Crystal  System  Method  Remark  Stable charge with the Fermi level at the CBM of amorphous HfO2 [e]
oxygen vacancy near the a-HfO2/a-SiO2 interface  a-HfO2 side of interface 1, d = 0.3 Å  TASK  one site in one model; shallow levels aren't counted; a lower structure may be missing  -2